Within PBEsol, the impurity-diffusion jump of one gallium atom into a neighboring gold vacancy in Au [#225] (migration path of 2.92 Å, initial-to-final site vector (0, 0.5, 0.5) in crystal coordinates) (remark: not checked against measurements) is found to have a forward hop barrier of 0.20 eV.